First-principles data

r2SCAN+rVV10 predicts that a neutral C atom on Si's site in clean Si(001)-2×1, calculated in a cell of four dimers (simulation cell of area 1.18 nm²) has a Hirshfeld charge of the C atom (in the sixth atomic layer) of -0.26 e and a Hirshfeld charge of the C atom (in the ninth atomic layer) of -0.26 e.